Computed values

When a substitutional Tl impurity at the Al site in Ta3Al2C in P4_132 (1 in 16) is calculated with DFT (PBEsol), the ΔE_sub is 1.79 eV.
We ran AM05 on a substitutional Hg impurity at the Al site (next to 5 Al and 6 Cu) in eta2-AlCu in C2/m (1 in 15) (remark: doubtful: it includes the strain energy of another functional's geometry) and found that its ΔE_sub is 0.64 eV.
When a substitutional Al impurity at the Sn site in Ag2FeSnS4 in Fmm2 (1 in 4) is calculated with MACE-MPA-0+D3(BJ) (machine-learned potential), the ΔE_sub is -1.60 eV.
When a substitutional Ge impurity at the Hg site in cinnabar-type HgSe (1 in 12) is calculated with DFT (r2SCAN) (remark: doubtful: it includes the strain energy of another functional's geometry), the ΔE_sub is 0.72 eV.